At the SOGGA level, orthorhombic NbNi$_2$ (Immm, #71) shows a near-Fermi-level density of states (DOS, window half-width ≈ 0.2 eV) of 0.724 states/eV per atom and a Fermi-surface average of v$_F$ of 3.925 10⁵ m/s.

At the r²SCAN+rVV10 level, orthorhombic MoPd$_3$ (Pmm2, #25) shows a near-Fermi-level density of states (DOS, window half-width ≈ 0.2 eV) of 1.067 states/eV per atom and a Fermi-surface average of v$_F$ of 3.199 10⁵ m/s.

At the r²SCAN+SOC level, tetragonal Mg$_2$LaPd$_2$ (I4/mmm, #139) shows a near-Fermi-level density of states (DOS, window half-width ≈ 0.2 eV) of 0.449 states/eV per atom.

According to DFT (PBEsol), tetragonal EuAgSeF (P4/nmm, #129) has a near-Fermi-level density of states (DOS, window half-width ≈ 0.2 eV) of 2.548 states/eV per atom, a spin polarisation near the Fermi level of 98.74 % and a max. atomic spin moment m$_s$ of 6.711 μB.

According to DFT (PBEsol), monoclinic NbV$_2$Ga$_3$ (C2/m, #12) has a near-Fermi-level density of states (DOS, window half-width ≈ 0.2 eV) of 0.655 states/eV per atom, a Hill shear modulus of 63.29 GPa, an aggregate Young's modulus Y (VRH) of 168.2 GPa, a Poisson's ratio from the Hill-averaged bulk and shear moduli of 0.329, an aggregate compressional wave velocity V$_P$ of 5.642 km s⁻¹ and a polycrystalline shear wave velocity of 2.851 km s⁻¹.

According to DFT (r2SCAN), Sn2Si3C3 (Pm) (+1% biaxial strain in the (100) plane) has a near-Fermi-level density of states (DOS, window half-width ≈ 0.2 eV) of 0.174 states/eV per atom, a strain energy per atom of 1.777 meV per atom and a ⟨σ$_∥$⟩ (tension positive) of 1.897 GPa.

At the HSE03 level, trigonal In$_2$Ga$_2$N$_3$As (P3m1, #156) shows a near-Fermi-level density of states (DOS, window half-width ≈ 0.2 eV) of 0.059 states/eV per atom.

At the hybrid DFT (HSE06) level, trigonal YZr$_2$N$_3$ (P$\bar{3}$m1, #164) shows a near-Fermi-level density of states (DOS, window half-width ≈ 0.2 eV) of 0.230 states/eV per atom.

At the WC level, hexagonal LaPtSn (P$\bar{6}$m2, #187) (-1.2% biaxial strain in the (11-20) plane) shows a near-Fermi-level density of states (DOS, window half-width ≈ 0.2 eV) of 0.525 states/eV per atom and a Fermi-surface average of v$_F$ of 4.294 10⁵ m/s.

According to DFT (LDA), tetragonal AgPdAu$_6$ (I4/mmm, #139) (remark: doubtful) has a near-Fermi-level density of states (DOS, window half-width ≈ 0.2 eV) of 0.337 states/eV per atom.

According to optB88-vdW, tetragonal Mg$_2$YZn$_3$ (P4/mmm, #123) (remark: doubtful) has a near-Fermi-level density of states (DOS, window half-width ≈ 0.2 eV) of 0.494 states/eV per atom.

According to DFT (r2SCAN), tetragonal Mg$_3$Cu$_2$In (P4/mmm, #123) (+0.75% biaxial strain in the (001) plane) has a near-Fermi-level density of states (DOS, window half-width ≈ 0.2 eV) of 0.291 states/eV per atom.

According to hybrid DFT (HSE06), cubic WNiCuAl (F$\bar{4}$3m, #216) has a near-Fermi-level density of states (DOS, window half-width ≈ 0.2 eV) of 0.623 states/eV per atom and a Fermi-surface average of v$_F$ of 4.643 10⁵ m/s.

According to PBEsol+D3, CaMg2Ag2 (I4/mmm) (+2% biaxial strain in the (100) plane) has a near-Fermi-level density of states (DOS, window half-width ≈ 0.2 eV) of 0.498 states/eV per atom.

According to OFR2, tetragonal Zr$_2$AgSi (P4/mmm, #123) has a near-Fermi-level density of states (DOS, window half-width ≈ 0.2 eV) of 0.753 states/eV per atom and a Fermi-surface average of v$_F$ of 3.799 10⁵ m/s.

At the r²SCAN+rVV10 level, Hf2CoPtGe2 (P3m1) shows a near-Fermi-level density of states (DOS, window half-width ≈ 0.2 eV) of 0.437 states/eV per atom.

According to DFT (r2SCAN), alpha′-Ag$_3$In (Pm$\bar{3}$m, #221) has a near-Fermi-level density of states (DOS, window half-width ≈ 0.2 eV) of 0.290 states/eV per atom and a Fermi-surface average of v$_F$ of 12.70 10⁵ m/s.

At the r²SCAN+SOC level, trigonal BaCaCu$_2$P$_2$ (P$\bar{3}$m1, #164) shows a near-Fermi-level density of states (DOS, window half-width ≈ 0.2 eV) of 0.151 states/eV per atom.

At the DFT (LDA) level, tetragonal CaCdGe (P4/nmm, #129) shows a near-Fermi-level density of states (DOS, window half-width ≈ 0.2 eV) of 0.223 states/eV per atom.

According to hybrid DFT (HSE06), monoclinic Ta$_2$VN$_3$ (Cm, #8) (on the lattice of Ta2NbN3) has a near-Fermi-level density of states (DOS, window half-width ≈ 0.2 eV) of 0.041 states/eV per atom.

According to DFT (LDA), tetragonal BaCdGa$_2$Al (I$\bar{4}$m2, #119) has a near-Fermi-level density of states (DOS, window half-width ≈ 0.2 eV) of 0.291 states/eV per atom.

At the r²SCAN+D4 level, La2GaTe (Cmcm) shows a near-Fermi-level density of states (DOS, window half-width ≈ 0.2 eV) of 0.671 states/eV per atom.

According to BLYP, orthorhombic Hf$_4$NiZn (Cmmm, #65) has a near-Fermi-level density of states (DOS, window half-width ≈ 0.2 eV) of 0.557 states/eV per atom.

According to DFT (r2SCAN), NiCuTe (F-43m) (-1% biaxial strain in the (001) plane) has a near-Fermi-level density of states (DOS, window half-width ≈ 0.2 eV) of 0.507 states/eV per atom, a Fermi-surface average of v$_F$ of 6.075 10⁵ m/s, a strain energy per atom of 1.109 meV per atom and a ⟨σ$_∥$⟩ (tension positive) of -0.917 GPa.

According to OFR2, trigonal NiCu$_3$Ag$_2$ (P$\bar{3}$m1, #164) (+2% uniaxial strain along [0001]) has a near-Fermi-level density of states (DOS, window half-width ≈ 0.2 eV) of 0.463 states/eV per atom, a strain energy per atom of 2.917 meV per atom and a tension-positive uniaxial stress of 3.339 GPa.

At the DFT (PBEsol) level, Sr2GaSi3 (Pmm2) shows a near-Fermi-level density of states (DOS, window half-width ≈ 0.2 eV) of 0.417 states/eV per atom, a direction-averaged Drude plasma frequency of 4.401 eV and a direction-averaged ρλ of 17.05 10⁻¹⁶ Ω m².

At the optB88-vdW level, orthorhombic Ba$_2$Ag$_3$Ga (Pmm2, #25) shows a near-Fermi-level density of states (DOS, window half-width ≈ 0.2 eV) of 0.605 states/eV per atom.

According to hybrid DFT (HSE06), Ti2AlSi (P4/mmm) has a near-Fermi-level density of states (DOS, window half-width ≈ 0.2 eV) of 0.441 states/eV per atom, a Fermi-surface average of v$_F$ of 6.018 10⁵ m/s, a Hill shear modulus of 92.06 GPa, an aggregate Young's modulus Y (VRH) of 226.5 GPa, an elastic stiffness coefficient c$_{11}$ of 215.6 GPa and an elastic stiffness coefficient c$_{12}$ of 120.1 GPa.

According to hybrid DFT (HSE06), trigonal BaNaMg$_2$In$_2$ (P$\bar{3}$m1, #164) (on the lattice of BaCaMg2In2) has a near-Fermi-level density of states (DOS, window half-width ≈ 0.2 eV) of 0.520 states/eV per atom.

At the optPBE-vdW level, monoclinic CuZr$_2$ (C2/m, #12) shows a near-Fermi-level density of states (DOS, window half-width ≈ 0.2 eV) of 1.020 states/eV per atom.

At the DFT (PBEsol) level, PrPt5 (P6/mmm) shows a near-Fermi-level density of states (DOS, window half-width ≈ 0.2 eV) of 2.017 states/eV per atom, a spin polarisation near the Fermi level of 69.41 % and a max. atomic spin moment m$_s$ of 1.854 μB.

According to DFT (LDA), rhombohedral In$_2$CoNiSb$_2$ (R3m, #160) (-1% biaxial strain in the (10-10) plane) has a near-Fermi-level density of states (DOS, window half-width ≈ 0.2 eV) of 0.385 states/eV per atom.